Within DFT-PBE, a neutral molybdenum interstitial (Mo_i) in Mo3ReS6Se2 (space group Cm) (24-atom simulation cell) (remark: doubtful: the cells may differ in a second way, such as a distortion that only some of them made, so their differences needn't come from the stated change) is found to have an electronic density of states near the Fermi level (within about 0.4 eV) of 0.350 states/eV per atom.
Within DFT (r2SCAN), the (11-20) hexagonal-diamond germanium surface (hydrogen-terminated film, 10.0 Å thick) is found to have a centre-to-centre vertical distance between the film's highest and lowest atoms other than hydrogen of 7.910 Å and a shortest distance between non-H atoms of 2.432 Å.